DFT results

| compound | symmetry | system | theory | remark | result |
|---|---|---|---|---|---|
| Re3Mn3In2C2 | P-4m2 | (001) in-plane biaxial strain of -1.5% | DFT (PBE) | not the ground state | density of states within about 0.2 eV of the Fermi energy 0.772 states/eV per atom; degree of spin polarisation around EF -10.06 %; maximum local spin moment 2.153 μB |
| Si5CGe4 | R3m | (0001) in-plane biaxial strain of +1% | r²SCAN+SOC | - | density of states within about 0.2 eV of the Fermi energy 0.058 states/eV per atom |
| Li2AuAgSn2 | P-6m2 | (0001) in-plane biaxial strain of +1% | DFT-LDA | - | volume 18.7 A^3/atom |
| Pt2PdNiGe4 | Pm | - | PET-OMat-S (machine-learned potential) | - | volume 16.1 A^3/atom |
| Co4HfAl3 | Im-3m | - | DFT (PBE) | - | ρ 8.022 g/cm3; mean NN distance 2.553 Å; lattice parameter along the a axis 5.896 Å; average nearest-neighbor distance at the 8-coordinate Hf site 2.553 Å |
| GaSc3O6 | R3 | (0001) in-plane biaxial strain of +1% | rev-vdW-DF2 | - | electron band mass 1.90 m_e |
| AuFeOS | Cmme | - | DFT (PBE) | - | formation energy -0.18 eV/atom |
| Li2PtPdZn4 | R-3m | ε_[11-20] = -1%, uniaxial | MACE-MPA-0 (machine-learned potential) | - | volume 14.2 A^3/atom |